{"formula": "monolayer GeS (SnS type)", "case": "at +2% strain along the armchair axis with the other axis held, uniform polarization reversal at fixed lattice", "xc": "HSE06 on r²SCAN+rVV10 geometries", "remark": "not checked against measurements; not at this method's own saddle", "activation barrier for polarization switching [meV per 4-atom cell]": 645.03}
{"formula": "bare Mo(110)", "case": "reaction [O]* + MoCl5 → Cl* + [O]MoCl4 at a full inhibitor layer of CF3COOH (bound by CF3COOH → C2OF3* + O* + ½ H2; 3.9 per nm²), 1.54 nm² cell", "xc": "r²SCAN+rVV10", "net Bader charge of the reacting O atom at the TS [e]": -0.84, "net Bader charge of the reacting Cl atom at the TS [e]": -0.48}
{"formula": "the aqueous conversion of [Cu(H2O)6]²⁺ (octahedral, doublet) to [Cu(H2O)4]²⁺ (square planar, doublet)", "case": "balanced by liquid water", "xc": "PBE0-D3(BJ)/SMD//B3LYP-D4 with no outer waters", "remark": "not checked against measurements", "standard-state Gibbs free energy change (25 °C) [kJ/mol]": 29.0}
{"formula": "gas-phase ion-pair formation e⁻ + GeMe3(O2CH) → GeMe2(O2CH)⁺ + CH3⁻ + e⁻", "xc": "PBE0-D3(BJ)//ωB97X-D3(BJ)", "remark": "not checked against measurements", "thermochemical threshold E_th(0 K) [eV]": 9.52}
{"formula": "adlayer of Cp on Al-terminated Al₃Ta(110)", "case": "slab cell with a surface area of 1.86 nm²", "xc": "rev-vdW-DF2", "work function for an areal density of 5.4 adsorbates per nm² [eV]": 4.38}
{"formula": "(0001)-oriented wurtzite Al₀.₆₇Sc₀.₃₃N between shorted (111)-oriented aluminum electrodes", "case": "monodomain ferroelectric 8 cation layers thick, fcc Al strained to be commensurate with it, less abundant cation ordered into zigzag chains, sharp interfaces", "xc": "PBEsol in Quantum ESPRESSO on r²SCAN+rVV10 geometries", "remark": "not checked against measurements; an electrode reconstructed", "E_z in the film (+z along the out-of-plane polarization) [MV/cm]": 0.8}
{"formula": "methylated silica glass (SiCOH) with equal numbers of methyl groups and Si atoms (simulation cell Si₂₂C₂₂O₃₃H₆₆)", "case": "reaction Si-O + H2 → Si-H + H-O of one molecule with one Si-O bond, site selected for a low-energy activated complex, Si–O distance 1.63 Å, first shell of 3 O and 1 C for the attacked Si and 2 Si for the leaving O, Si–O–Si = 132°", "xc": "r²SCAN on r²SCAN+rVV10 geometries", "remark": "not checked against measurements; the glass is a bond-switching model", "energy of the pre-reaction complex relative to the gas-phase molecule and the bare glass [eV]": -0.03}
{"formula": "reaction Ru(acac)3(g) + 15 SiHCl3(g) → RuSi(s) + 15/2 SiCl4(g) + 13/2 SiCl2(g) + 15/2 C2H2(g) + 7/2 H2(g) + 2 HCl(g) + 6 H2O(g)", "case": "acac: acetylacetonate", "xc": "ωB97M(2) with measured sublimation enthalpies and rev-vdW-DF2's formation energy of the solid", "remark": "the same calculation in ωB97M-V missed its lab check", "heat of reaction at 298 K (ΔH) [eV]": 25.24}
{"formula": "InP (indium phosphide)", "sg": "F4̄3m", "case": "Y_In at the ISF on the (111) plane, 0 charge state, referenced to the corresponding site in the bulk", "xc": "PBEsol on rescaled r²SCAN geometries (VASP)", "remark": "not checked against measurements", "site energy at 0.4 Å from the fault center toward the cation face (hexagonal stacking) [eV]": -0.097, "relative defect energy ΔE at a hexagonal (h) site 3.0 Å from the fault mid-plane towards the anion-polar face [eV]": -0.056}
{"formula": "gas-phase reaction HfCpCl3 + SiH(OSiH3)3 → Hf(Si(OSiH3)3)Cl3 + CpH", "case": "second reactant: a molecular model of a hydride; surface modeled: silica", "xc": "transition-state theory with Eckart tunneling on PBE0-D3(BJ)//ωB97X-D3(BJ)", "remark": "not checked against measurements; another of the model's groups binds in the highest saddle, which may lie too low", "log10(k_∞/cm³ molecule⁻¹ s⁻¹) at 100 °C": -48.5, "log10(k_∞/cm³ molecule⁻¹ s⁻¹) at 200 °C": -41.8, "log10(k_∞/cm³ molecule⁻¹ s⁻¹) at 300 °C": -37.4, "log10(k_∞/cm³ molecule⁻¹ s⁻¹) at 400 °C": -34.2}
{"formula": "the reaction H2* → 2 H* on Rh(111) precovered with 2.5 (Cp) per nm²", "case": "1.57 nm² cell", "xc": "optB88-vdW//rev-vdW-DF2", "remark": "the same calculation in rev-vdW-DF2 missed its lab check on clean surfaces' barriers; an adsorbed state may be short-lived; the top lies below the separated reactants or products", "transition-state energy relative to the adsorbed reactant [eV]": -0.02}
{"formula": "O(2×2)/Ru(0001) (θ = 0.25 ML, hcp hollow)", "case": "reaction Ru(EtCp)2 → Ru(EtCp)* + EtCp* (dissociative adsorption), in-plane supercell area 1.01 nm²", "xc": "RPBE//r²SCAN+rVV10", "remark": "not checked against measurements", "adsorption energy of the reactant before it reacts (negative values mean binding) [eV]": 0.52, "reaction energy from separated reactants to product [eV]": 1.92, "energy of the product at the best site found, relative to the separated reactants [eV]": 1.61}
{"formula": "Ga-Zn-O in the amorphous phase (Ga:Zn at. ratio 2:1)", "case": "O atom (neighbours Ga at 1.84 Å (which has 4 O), Ga at 1.89 Å (3 O), Ga at 2.06 Å (5 O); 2.91 Å from the defect) at an O vacancy (charge +1; the missing O was bonded to 2 Ga and 1 Zn; nearest metals Zn at 1.6 Å, Ga at 1.7 Å, Ga at 2.7 Å, Ga at 3.2 Å and Ga at 3.5 Å)", "xc": "r²SCAN", "remark": "a learned potential made the glass; this form is never the stable one in HSE06", "s contribution to the local spin moment in the PAW sphere [electrons]": 0.004, "α minus β p-electron population in the atom's PAW sphere [electrons]": 0.089}
{"formula": "rutile germanium dioxide", "case": "vacancy–vacancy complex (v_O–v_O), lowest-energy configuration for each charge state", "xc": "r²SCAN", "remark": "not checked against measurements", "defect relaxation volume for q = 0 [Å^3]": 2.4, "strain derivative of the formation energy in charge state 0 under tensile biaxial strain in the (001) plane [meV/%]": -114, "slope of defect formation energy vs. axial tensile strain, uniaxial stress in the [100] direction, q = 0 [meV/%]": -30}
{"formula": "TiCpCl2 adsorbed on Al-terminated γ-TiAl(110)", "xc": "optB88-vdW//rev-vdW-DF2", "remark": "the same calculation in rev-vdW-DF2 missed its lab check", "formation energy relative to Ti(s), CH₄(g), HCl(g) and H₂(g) [eV]": 0.48}
{"formula": "the aqueous equilibrium [HfF(OH)(H2O)5]²⁺ + HF ⇌ [HfF2(H2O)6]²⁺", "xc": "DLPNO-CCSD(T)/CBS//B3LYP-D4 plus ωB97M-V/SMD solvation with no outer waters", "remark": "not checked against measurements, and ωB97M-V/SMD's mean absolute error on binding constants is 8.1 log units", "log10 equilibrium constant (25 °C)": 7.6}
{"formula": "gas-phase dissociative ionization e⁻ + SnCl2(NEtMe) → SnCl(NEtMe)⁺ + Cl + 2 e⁻", "xc": "r²SCAN-D4//ωB97X-D3(BJ)", "remark": "not checked against measurements", "thermochemical threshold E_th(0 K) [eV]": 10.07}
{"formula": "α-cristobalite SiO2(101) with 4.9 single silanols per nm²", "case": "surface O atom (bonded to H and Si, and to La of the adsorbate; 0.1 Å above the adsorbate-free surface's top heavy atom) beside the adsorbed product of the step La-O-H* + HfCl4 → La-O-HfCl3* + HCl (earlier: LaCp3 binds at O-H and loses Cp as CpH, then H2O replaces the grafted group's Cp with OH, releasing CpH (twice)), coverage 0.61 per nm²", "xc": "r²SCAN+rVV10", "remark": "the product may have lower forms", "r(O-H) [angstrom]": 0.96, "r(O-Si) [angstrom]": 1.64, "surface–adsorbate O–La bond length [angstrom]": 2.69}
{"formula": "β-Si₃N₄(0001) surface bearing 6.0 NH₂ and 6.0 NH per nm², with 1.3 HCl per nm² adsorbed", "case": "1.50 nm² slab cell", "xc": "HSE06//r²SCAN+rVV10", "valence band maximum of the slab relative to vacuum [eV]": -6.57, "LUMO energy of the slab with respect to the vacuum level [eV]": -1.51}
{"formula": "Gd-substituted wurtzite GaN (8.33% cation-site substitution)", "case": "(0001) layer, -2% biaxial strain, one quasi-random Ga₄₄Gd₄N₄₈ structure, lowest polarization-inversion path found with no constraint on the path, 48 formula units", "xc": "r²SCAN", "remark": "not checked against measurements", "energy barrier to polarisation reversal, ΔE_b [meV per formula unit]": 98.9}
{"formula": "LaZnGa", "sg": "P6₃/mmc", "case": "at the r2SCAN equilibrium geometry", "xc": "LAK", "ballistic-limit conductance per cross-sectional area, current crossing the (0001) plane [×10¹⁵ S/m²]": 0.179, "ballistic-limit conductance per cross-sectional area, current crossing the (101̄0) plane [×10¹⁵ S/m²]": 0.239, "ballistic-limit conductance per cross-sectional area, current crossing the (112̄0) plane [×10¹⁵ S/m²]": 0.248, "ballistic-limit conductance per cross-sectional area, current crossing the (101̄1) plane [×10¹⁵ S/m²]": 0.244}
{"formula": "dissociation of adsorbed SiCl into adsorbed Cl and adsorbed Si on the Si-terminated TaSi₂(101̄2) surface", "xc": "rev-vdW-DF2", "remark": "this method missed its lab check; DFT didn't follow the whole path", "transition-state energy relative to the adsorbed reactant [eV]": 0.69}
{"formula": "hydroxylated monoclinic ZrO₂(1̄11) surface with a bridging OH density of 4.5 nm⁻²", "case": "reaction O-H* + Zr(NMe2)4 → O-Zr(NMe2)3* + HNMe2 (first ligand exchange), in-plane supercell area 1.33 nm²", "xc": "transition-state theory on ωB97M-V//r²SCAN+rVV10", "remark": "r2SCAN+rVV10 missed its lab check on barriers; a higher saddle may lie on the way; a lower path may exist", "log10(k/s⁻¹) from the adsorbed state at 100 °C": 7.5, "log10(k/s⁻¹) from the adsorbed state at 200 °C": 8.7, "log10(k/s⁻¹) from the adsorbed state at 300 °C": 9.5, "log10(k/s⁻¹) from the adsorbed state at 400 °C": 10.0}
{"formula": "single Fe atom on freestanding monolayer 1H-MoS₂ with a V_Mo defect", "case": "adatom at its adsorption site, supercell with 80 sheet atoms", "xc": "r²SCAN+rVV10", "HOMO energy relative to the vacuum level on the atom's side [eV]": -5.58, "lowest unoccupied molecular orbital (LUMO) energy with respect to the vacuum on the atom's side of the sheet [eV]": -5.17}
{"formula": "transition state of the gas-phase oxygen transfer RuO4 + CO → RuO3 + CO2", "case": "singlet PES", "xc": "ωB97X-D3(BJ)", "remark": "spin-contaminated", "absolute frequency of the imaginary mode [cm⁻¹]": 820, "q_Hirshfeld (first reactant fragment) [e]": -0.09, "magnitude of the net spin population on the first reactant's atoms": 0.37}
{"formula": "gas-phase reaction Al(C2H5)2(EtCp) → Al(C2H5)2(CH3) + cyclo[C(CH2)CHCHCHCH]", "xc": "r²SCAN-D4//PBE0-D3(BJ)", "remark": "not checked against measurements", "enthalpy of reaction at 298 K [kJ/mol]": 159.5}
{"formula": "P replacing one Si atom in the outermost atomic layer of the Si-terminated (112) surface of tetragonal WSi₂", "xc": "r²SCAN+rVV10 on rescaled rev-vdW-DF2 geometries", "remark": "the same calculation in rev-vdW-DF2 missed its lab check on pure metals", "formation energy of substitutional P at the Si site relative to PH₃(g) − 3/2 H₂(g) and Si(s) [eV]": -0.59, "segregation energy ΔE_seg referenced to a like site 4.4 Å beneath the surface (negative values favour this site) [eV]": -0.53}
{"formula": "B in place of one Si atom in the top plane of the Si/Ti-terminated C54-TiSi2(131) surface", "case": "cell edges a₀ < b₀ < c₀, B sits off the site in the optimized structure", "xc": "r²SCAN+rVV10 on rescaled rev-vdW-DF2 geometries", "remark": "the same calculation in rev-vdW-DF2 missed its lab check on pure metals", "formation energy of substitutional B at the Si site relative to BH₃(g) − 3/2 H₂(g) and Si(s) [eV]": -0.18, "segregation energy ΔE_seg referenced to a like site 4.6 Å beneath the surface (negative values favour this site) [eV]": -0.90}
{"formula": "an adlayer of NH on Al-terminated Al3Ti(110)", "case": "1.4 nm² cell", "xc": "r²SCAN+rVV10//rev-vdW-DF2", "remark": "not checked against measurements; lies above a mixture of thinner and denser layers in rev-vdW-DF2", "adsorbate formation energy averaged over the layer, 6.4 nm⁻², with chemical potentials set by NH₃(g) and H₂(g) [eV]": -0.92, "adsorbate formation energy averaged over the layer, 8.6 nm⁻², with chemical potentials set by NH₃(g) and H₂(g) [eV]": -0.86, "adsorbate formation energy averaged over the layer, 10.7 nm⁻², with chemical potentials set by NH₃(g) and H₂(g) [eV]": -0.85}
{"formula": "zincblende Si₀.₅Ge₀.₅", "case": "vacancy–vacancy complex (v_Ge–v_Si), an ordered alloy, charge +1, spin 1/2, about Cs symmetry, nucleus: Si with 4 Ge at 2.40 Å, 11.74 Å from the atom with the most spin", "xc": "DD-PBE0 on HSE06 geometries", "remark": "rough, as it's sensitive to the k-mesh; the isotropic part lacks core polarization", "isotropic part of the ²⁹Si hyperfine tensor [MHz]": -11.0, "²⁹Si dipolar hyperfine coupling T (A∥ = a_iso + 2T) [MHz]": -0.82}
{"formula": "amorphous In-Ga-Zn oxide (In:Ga:Zn = 2:1:3)", "case": "Zn atom (bonded to 4 O; 1.99 Å from the defect) at an O vacancy (charge 0; the missing O was bonded to 1 In, 1 Ga and 2 Zn; nearest metals Ga at 1.7 Å, In at 1.9 Å, Zn at 2.0 Å, Zn at 2.6 Å and Ga at 2.8 Å)", "xc": "r²SCAN", "remark": "such values missed their lab check; a learned potential made the glass; it may ionize in a larger cell", "⁶⁷Zn C_Q [MHz]": 29.0, "quadrupolar asymmetry parameter η_Q": 0.01}
{"formula": "bixbyite In2O3", "sg": "Ia-3", "case": "interstitial O, net spin 1 μB at charge -1 and 0 μB at charge -2", "xc": "HSE", "remark": "one charge is never the lowest (negative U); such barriers missed their lab check, and real ones can be far lower", "classical electron trapping barrier from configuration-coordinate potential energy curves, defect charge -1 before capture [eV]": 0.12, "Marcus barrier for electron capture in charge state -1 [eV]": 0.10}